Simulation summary

Crystal, Space group, System, Functional, Remark, Result
BiTe, P-3m1, -, PBE+D3, -, arithmetic mean of the Voigt and Reuss shear moduli 23.73 GPa; VRH Young's modulus 58.46 GPa; elastic modulus C11 78.23 GPa; elastic modulus C12 19.84 GPa; elastic modulus C13 24.12 GPa; elastic modulus C33 44.17 GPa
Mn2TeSe, P3m1, spins ferromagnetic, optB88-vdW, doubtful, mean density of states in a window of roughly ±0.4 eV centred on E_F 0.353 states/eV per atom; spin polarization near E_F -34.46 %
Pd2SeTe, P-6m2, -, GGA-PBE, -, average volume per atom 20 A^3/atom
LiLa2FeO6, R-3, +2.4% biaxial strain in the (0001) plane, r²SCAN, -, out-of-plane strain normal to (0001) -1.436 %
FeOCl, P2/c, "ε_[100] = -1%, uniaxial", HSE03, doubtful: it includes the strain energy of another functional's geometry, E_strain -3.095 meV atom⁻¹
WMoS3Te, P3m1, -, rev-vdW-DF2, -, formation energy per atom -0.8 eV per atom
KCoP2O7, P-1, -, r²SCAN, -, net magnetic moment μ 0.0 Bohr magnetons per atom
GeSiN2O, P2_1, -2.4% biaxial strain parallel to (001), GGA-PBE, -, computed band gap E_g 3.8 eV
KAgAlF5, Pmmm, +2.25% shear strain between [001] and [100], rSCAN, -, computed band gap E_g 3.7 eV
palladium nickel magnesium nitride (Pd3Ni3Mg2N2), P4mm, -, MACE-MPA-0 (machine-learned potential), doubtful: it relaxed to a cell whose proportions differ from the given one's by over 8%, average volume per atom 13 A^3/atom
Ni6In2BiSb, Pmm2, -1% biaxial strain in the (100) plane, r²SCAN, -, cell parameter a 4.238 Å; lattice constant b 5.111 Å; c-axis length 7.228 Å; crystal density 9.679 g/cm3; average distance from each atom to its closest neighbor 2.488 Å; minimum distance from Sb to its nearest neighbors 2.375 Å
InGa2PAs2, Imm2, -, GGA-PBEsol, -, maximum distance from Ga to its first-shell neighbors 2.462 Å